Calculated properties

## amorphous HfO2 with 6.7 OH/nm², reaction O-H* + HfCp(NMe2)3 → O-Hf(C5H5)(NMe2)2* + HNMe2 (HfCp(NMe2)3 = (cyclopentadienyl)tris(dimethylamido)hafnium) at a full inhibitor layer of 1,2,4-triazole (bound by triazole + OH* → C2H2N3* + H2O; 4.2 per nm²), 1.19 nm² cell
rev-vdW-DF2//r²SCAN+rVV10 results
remark: not checked against measurements; a surface atom is drawn up, over an unknown barrier; one patch of a glass that a learned potential made
reaction energy (from the separated reactants to the adsorbed products): -0.27 eV
reaction energy (from the separated reactants to the separated products): 0.23 eV

## clean tungsten (110) surface, reaction Hf(NMe2)4 → C8H23HfN4* + H* (by C-H scission; Hf(NMe2)4 = tetrakis(dimethylamido)hafnium) at a full inhibitor layer of butylsilane (bound by SiH3(nBu) → SiC4H11* + ½ H2; 4.7 per nm²), 1.48 nm² cell
optB88-vdW//r²SCAN+rVV10 results
remark: not checked against measurements; a product has no bond to the surface, and might desorb
reaction energy (from the separated reactants to the adsorbed products): 0.87 eV

## (101) face of α-cristobalite (SiO2) bearing 4.9 single silanol groups per square nanometer, reaction O-H* + Ru(tmm)(CO)3 → O-Ru(CO)3(tmm·H)* (Ru(tmm)(CO)3 = tricarbonyl(trimethylenemethane)ruthenium), 1.63 nm² cell
rev-vdW-DF2//r²SCAN+rVV10 results
remark: not checked against measurements
reaction energy (from the separated reactants to the adsorbed products): -0.52 eV

## bare (100) face of TiN, reaction [C11H19O2]* + Mo(CO)6 → [C11H19O2]Mo(CO)5* + CO at a full inhibitor layer of 2,2,6,6-tetramethyl-3,5-heptanedione (enol) (bound by Hthd → C11H19O2* + ½ H2; 1.7 per nm²), 1.78 nm² cell
optB88-vdW//r²SCAN+rVV10 results
remark: not checked against measurements
reaction energy (from the separated reactants to the separated products): 1.29 eV

## clean copper (111) surface, reaction [C4H9S]* + Ru(EtCp)(NC4H4) → EtCp* + [C4H9S]Ru(NC4H4) (Ru(EtCp)(NC4H4) = (ethylcyclopentadienyl)(pyrrolyl)ruthenium) at a full inhibitor layer of butanethiol (bound by BuSH → C4H9S* + ½ H2; 6.1 per nm²), less one molecule per cell,, 1.48 nm² cell
rev-vdW-DF2//r²SCAN+rVV10 results
remark: not checked against measurements
reaction energy (from the separated reactants to the separated products): 2.67 eV

## clean ruthenium (0001) surface, reaction Ru(tmm)(CO)3 → C7H5O3Ru* + H* (by C-H scission; Ru(tmm)(CO)3 = tricarbonyl(trimethylenemethane)ruthenium) at a full inhibitor layer of butyl(dimethylamino)dimethylsilane (bound by SiMe2(nBu)(NMe2) → SiC8H20N* + ½ H2; 1.9 per nm²), 1.57 nm² cell
rev-vdW-DF2//r²SCAN+rVV10 results
remark: not checked against measurements; no path to this product was searched; the inhibitors move aside, over an unknown barrier
reaction energy (from the separated reactants to the adsorbed products): -2.87 eV